{"formula": "SiH4 adsorbed on TiN(111), with a full layer of F in the places of the next N", "case": "coverage 1.08 per nm², intact", "xc": "r²SCAN+rVV10", "remark": "an idealized termination", "minimum nonbonded Si(ads)···F(surf) distance [Å]": 3.02, "maximum change in Si–H bond length upon adsorption [Å]": 0.001}
{"formula": "SiH4 adsorbed on fluorinated rutile SnO2(110) with 4.7 terminal and 4.7 bridging F per nm²", "case": "molecularly adsorbed at 0.78 per nm²", "xc": "r²SCAN+rVV10", "remark": "at best metastable, as a reacted form is lower in r2SCAN+rVV10", "minimum nonbonded Si(ads)···F(surf) distance [Å]": 3.04, "maximum change in Si–H bond length upon adsorption [Å]": 0.005}